LiNbO3-type MgO3Ti (R3c, rhombohedral), +2.25% uniaxial strain along [1-100]
functional: DD-RSH-CAM
theoretical smallest valence-to-conduction band gap at the same k-point: 6.809 eV
experiment: unstrained MgO3Ti (geikielite, R-3): band gap = 3.7 eV

Ga2Mn2Si (P-3m1, trigonal), -3% biaxial strain in the (0001) plane
functional: DFT (LDA)
atomic volume: 13 Å³/atom